Computed values

- CrPd12Pt3 (P4/mmm): DFT-r2SCAN field gradient Vzz (Cr) 0.64 ×10²¹ V/m², quadrupole coupling size (Cr) 2.32 MHz, highest NQR line (Cr) 1.16 MHz
- CuAuO2 (R-3m): DFT-r2SCAN field gradient Vzz (Au) -24.6 ×10²¹ V/m², field gradient's asymmetry (Au) 0.09
- CaPtZnGe2 (I-4m2): DFT-r2SCAN field gradient Vzz (Pt) -2.89 ×10²¹ V/m², field gradient's asymmetry (Pt) 0.00
- Hf2AuGa3 (Cm): DFT-r2SCAN field gradient Vzz (Au) 15.2 ×10²¹ V/m², field gradient's asymmetry (Au) 0.45, quadrupole coupling size (Au) 201 MHz, highest NQR line (Au) 104 MHz
- RhIr2Zn5 (I4/mmm): DFT-r2SCAN field gradient Vzz (Ir) 17.5 ×10²¹ V/m², field gradient's asymmetry (Ir) 0.18, quadrupole coupling size (Ir) 345 MHz, highest NQR line (Ir) 173 MHz
- LiTlHg2Br6 (C2/c): r2SCAN+rVV10 field gradient Vzz (Hg) 13.3 ×10²¹ V/m², field gradient's asymmetry (Hg) 0.35, quadrupole coupling size (Hg) 125 MHz, highest NQR line (Hg) 63.7 MHz
- CaIrPdSi2 (I-4m2): DFT-r2SCAN field gradient Vzz (Si) -1.45 ×10²¹ V/m²
- Ta2Co3Au2 (R-3m): DFT-r2SCAN field gradient Vzz (Au) -8.37 ×10²¹ V/m², field gradient's asymmetry (Au) 0.00
- double perovskite La2ZnIrO6: DFT-r2SCAN field gradient Vzz (Ir) -27.0 ×10²¹ V/m², field gradient's asymmetry (Ir) 0.16, quadrupole coupling size (Ir) 533 MHz, highest NQR line (Ir) 268 MHz
- Ca8IrPd2 (Cm): DFT-r2SCAN field gradient Vzz (Ir) -6.46 ×10²¹ V/m², field gradient's asymmetry (Ir) 0.11, quadrupole coupling size (Ir) 127 MHz, highest NQR line (Ir) 63.8 MHz
- PtTe2 (Cmcm): r2SCAN+rVV10 field gradient Vzz (Pt) 9.16 ×10²¹ V/m², field gradient's asymmetry (Pt) 0.91
- TaRh6Pt2 (C2/m): DFT-r2SCAN field gradient Vzz (Ta) 2.36 ×10²¹ V/m², field gradient's asymmetry (Ta) 0.78, quadrupole coupling size (Ta) 181 MHz, highest NQR line (Ta) 36.3 MHz, field gradient Vzz (Pt) -3.36 ×10²¹ V/m², field gradient's asymmetry (Pt) 0.16